amorphous SiO2 surface with OH at an areal density of 4.1 nm⁻², adsorbed product of the step O-H* + O-Hf(NEtMe)3* → (O)2Hf(NEtMe)2* + HNEtMe (earlier: Hf(NEtMe)4 binds at O-H and loses NEtMe as HNEtMe), areal coverage of 0.69 per square nanometer by r2SCAN on r2SCAN+rVV10 geometries (remark: one small patch, and a learned potential made the glass; the surface is metastable, as it has a lower form; the product may have lower forms) => shift of the vacuum level by the adsorbate (relative to the adsorbate-free surface) -0.29 eV
pristine α-Al2O3(0001), reacted SiH2 (split into Si (on O) and 2 × H (on Al)), areal coverage of 0.73 per square nanometer by r2SCAN on r2SCAN+rVV10 geometries (remark: other products may be lower) => shift of the vacuum level by the adsorbate (relative to the adsorbate-free surface) 1.13 eV